Simulation summary

Y4GaGeTe2 (#10) was studied in r2SCAN+rVV10, where its mean net atomic charge of Y from Bader analysis equals 1.68 e, its mean net atomic charge of Ga from Bader analysis equals -1.87 e, its mean net atomic charge of Ge from Bader analysis equals -2.06 e and its mean net atomic charge of Te from Bader analysis equals -1.40 e. Ca2Si5N8 (P21) was studied in r2SCAN, where its compression modulus equals 147 GPa.